Computed values

[r2SCAN meta-GGA] aragonite-type PrBO3 (remark: 4f levels left out): theoretical band gap = 5.24 eV
[r²SCANh] AlMg14CuO16 in Pmmm, #47: density = 3.87 g/cm³, energy above competing phases = 52 meV/atom
[r2SCAN meta-GGA] PaPt5 in P-3m1, no spin: energy of formation = -0.74 eV/atom
[r²SCAN+rVV10] Bi2Sb2Te3 in R-3m, #166: shear modulus = 20 GPa, Young's modulus = 51 GPa